Computed values

GGA-PBEsol gives InPt2Ba(11-20) in P63/mmc, hexagonal (11.6 Å thick layer) a theoretical band gap of 0.00 eV. r²SCAN predicts that substitutional Li on the Ag site (LiAg) in Ga2InAg in P4/mmm, tetragonal (site fraction 1/8) has a density of states within about 0.4 eV of the Fermi level of 0.354 states/eV per atom. CHGNet 0.3.0 (machine-learned potential) predicts that Nb10Ta5ScC8 in Cm, monoclinic (two widely spaced dopants) has an interaction energy of the pair (negative for attraction) of 0.007 eV. HSE predicts that substitutional Bi on the S site (BiS) (next to 6 Pb) in Sn2Pb3S2Se3 in R3m, rhombohedral (site fraction 1/8) has a theoretical gap between filled and empty levels of 0.000 eV. vdW-DF-C09 gives a neutral Si vacancy (site 4 of 10) in GeSi13C2 in Cm (32-atom cell, from the pure elements) (remark: doubtful: it includes the strain energy of another functional's geometry) a formation energy of 0.92 eV. AM05 predicts that In2Pd8La(010) in P-1, triclinic (6.2 Å thick layer) has a work function of 4.38 eV. optPBE-vdW predicts that a neutral B vacancy in Ni7B3 in P63mc (40-atom cell) has a density of states within about 0.4 eV of the Fermi level of 0.693 states/eV per atom. r2SCAN+D3(BJ) predicts that TiZrTeSe2S in P2/m, monoclinic has a density of 5.197 g/cm³, a mean distance to the nearest neighbour of 2.565 Å, a lattice constant a of 6.383 Å, a lattice constant b of 3.655 Å, a lattice constant c of 12.52 Å and a β of the conventional cell of 92.13 °. HSE gives substitutional Cu on the Mg site (CuMg) (6-fold site) in Mo3Mg2O8 in P63mc, hexagonal (site fraction 1/4) (remark: doubtful: a label or description may not fit the structure that was computed) a theoretical widest gap near the Fermi level of 1.313 eV and a theoretical gap between filled and empty levels of 0.000 eV. mTASK gives InSbSe in Cm, monoclinic an electron effective mass of 0.30 electron masses. SevenNet-0+D3(BJ) (machine-learned potential) predicts that Bi4Ni4Ti3 in I-42m, tetragonal has a bulk modulus of 123 GPa. HSE gives the (110) surface of WPt4 in I4/m (4.4 Å film) a theoretical band gap of 0.00 eV. PET-OMAD-S (machine-learned potential) gives Cu4Pt in I4/m, tetragonal an elastic constant C44 of 72.15 GPa, a Poisson's ratio (Hill average) of 0.377, a longitudinal speed of sound in a polycrystal of 4.390 km/s, a transverse speed of sound in a polycrystal of 1.948 km/s and an elastic Debye temperature of 284.6 K. GGA-PBEsol predicts that CuCoO3 in R-3, rhombohedral has a density of states within about 0.4 eV of the Fermi level of 0.838 states/eV per atom. vdW-DF-cx gives In2STe2(100) in Imm2, orthorhombic (8.7 Å thick layer) (remark: doubtful: it includes the strain energy of another functional's geometry) a surface energy of 0.42 J/m². r²SCAN gives a neutral vacant Pd site (VPd) in Pd3Mn in P63/mmc, hexagonal (24-site supercell) a mean outward shift of the defect site's first shell of neighbours of -0.034 Å and a largest shift of a host atom of 0.055 Å. r²SCAN predicts that AuO(001) in C2/c, monoclinic (10.2 Å thick layer) has a surface energy of 1.18 J/m². r²SCAN predicts that a neutral Al-on-Hf antisite in Hf2GaAl3 in R-3m (24-atom cell, from the pure elements) has a formation energy of 2.00 eV. MS-PBEl predicts that neutral antisite Mg on the Zn sublattice (MgZn) in Zn4Mg8Sr in C2/m, monoclinic (26-atom cell, chemical potentials of the pure elements) (remark: doubtful: it includes the strain energy of another functional's geometry) has a formation energy of 0.47 eV. r²SCAN gives Ir4P5N3 in P1, triclinic (remark: doubtful: the gap is so narrow that the bands may be inverted) an electron effective mass of 1.33 electron masses. r²SCAN gives a neutral vacant Zr site (VZr) (site 1 of 3) in Zr6HfN7 in C2/m, monoclinic (28-site supercell) a density of states within about 0.4 eV of the Fermi level of 0.278 states/eV per atom. PBE0 predicts that substitutional Lu on the Mg site (LuMg) (4-fold site) in magnesium boron nitride (Mg3BN3) in P63/mmc, hexagonal (site fraction 1/24) (remark: doubtful) has a net spin moment of the cell of 0.000 μB and a largest spin moment on one atom of 0.000 μB. r²SCAN gives CaBaSi(100) in Pnma, orthorhombic (8.4 Å thick layer) a surface energy of 0.92 J/m². GGA-PBEsol predicts that NbTa3Sr4O14 in Amm2, orthorhombic (remark: doubtful) has a hole mass (harmonic mean over directions) of 1.976 m_e.